crystal & symmetry & case & theory & remark & surface energy per unit area [J m⁻²] \\
\hline
IrAg$_{2}$Zn$_{8}$(001) & Immm & 17.0 Å slab & SevenNet-0 (machine-learned potential) & - & 0.81 \\
RuCoNi$_{2}$(10$\bar{1}$0) & R$\bar{3}$m & 5.9 Å slab & DFT-r2SCAN & doubtful: it includes the strain energy of another functional's geometry & 2.47 \\
Ti$_{2}$V$_{3}$Si$_{4}$(010) & P2$_{1}$/c & 9.6 Å slab & SevenNet-0 (machine-learned potential) & - & 2.26 \\
HfZr$_{4}$C$_{4}$(100) & I4/m & 11.1 Å slab & PET-MAD-S 1.6 (machine-learned potential) & - & 2.44 \\
Al2BP3 & Imm2 & (100) surface, 7.2 Å film & DFT-HSE06 & - & 0.93 \\
Na$_{2}$ScO$_{6}$I(11$\bar{2}$0) & R$\bar{3}$ & 5.5 Å slab & DFT-r2SCAN & - & 1.28 \\
YZr$_{2}$Ga(110) & Cmcm & 8.3 Å slab & HSE12s & doubtful: it includes the strain energy of another functional's geometry & 1.58 \\
PtAg$_{2}$(100) & P2/m & 6.9 Å slab & PET-MAD-S 1.6 (machine-learned potential) & - & 1.11 \\
PdNiIn$_{2}$Bi(11$\bar{2}$0) & P3m1 & 8.9 Å slab & DFT-r2SCAN & - & 0.69 \\
MgTaN$_{2}$(101) & I4$_{1}$/amd & 3.8 Å slab & MS-B86bl & doubtful: it includes the strain energy of another functional's geometry & 2.28 \\
WPt$_{3}$Ni(110) & C2/c & 8.4 Å slab & DFT-r2SCAN & - & 2.28 \\
Sr$_{3}$In$_{2}$Sn$_{2}$(010) & Immm & 9.8 Å slab & PET-MAD-S 1.6 (machine-learned potential) & - & 0.78 \\